First-principles data

| Formula | System | Method | Remark | Minimum Mo–Mo bond length [Å] | Maximum bond distance r_max(Mo–Mo) [Å] | r(Mo_surf–Cl_ads) [Å] | r(Mo_surf–Ti_ads) [Å] |
|---|---|---|---|---|---|---|---|
| adsorbate-free Mo(110) | surface Mo atom (bonded to 10 Mo, and to Cl and Ti of the adsorbate; level with the adsorbate-free surface's top heavy atom; one of 4 alike) beside reacted TiCl4 (split into Cl2Ti (on Mo) and 2 × Cl (on Mo)), adsorbed at a surface density of 0.89 × 10¹⁴ per cm² | r2SCAN+rVV10 | other products may be lower | 2.68 | 3.16 | 2.59 | 2.60 |